DFT results

PET-OMat-S (machine-learned potential) gives Cs4CuNi3As4 [P1] a volume per atom of 31 Å³/atom.
r²SCAN gives TaCo2Al [Fm-3m] a volume per atom of 13 Å³/atom.
PBEsol gives Fe12SiGe3 [Pm-3m] a volume per atom of 11 Å³/atom.
r²SCAN+SOC gives PtCuAl [F-43m] a volume per atom of 16 Å³/atom.
MS0 gives Sc6PtSe2 [P-62m] a volume per atom of 20 Å³/atom.
EAM (force field) gives CoNi5Cu4 [P4/mmm] a volume per atom of 11 Å³/atom.
PBEsol predicts that NpTe [Fm-3m] has a volume per atom of 28 Å³/atom.
PET-OMat-S+D3(BJ) (machine-learned potential) gives YSc4AlN6 [C2/m] a volume per atom of 11 Å³/atom.
PBEsol predicts that ullmannite-type IrSbSe has a volume per atom of 20 Å³/atom.
SevenNet-l3i5 (machine-learned potential) gives In4GeS3 [Pmmn] (remark: doubtful: it relaxed to a cell whose proportions differ from the given one's by over 8%) a volume per atom of 27 Å³/atom.
EAM (force field) predicts that Co4Al [C2/m] has a volume per atom of 12 Å³/atom.
PBEsol gives Ru5Ir6Co [Immm] a volume per atom of 13 Å³/atom.
PET-OMat-S (machine-learned potential) gives CoPt3Ni2 [Cmmm] a volume per atom of 13 Å³/atom.
PET-OMat-S (machine-learned potential) gives CoPdMnNi [C2/m] a volume per atom of 13 Å³/atom.
r²SCAN predicts that InGaAlAsSb2 [P1] has a volume per atom of 29 Å³/atom.
PBEsol gives BaSrCa2Zn2N4 [Amm2] a volume per atom of 18 Å³/atom.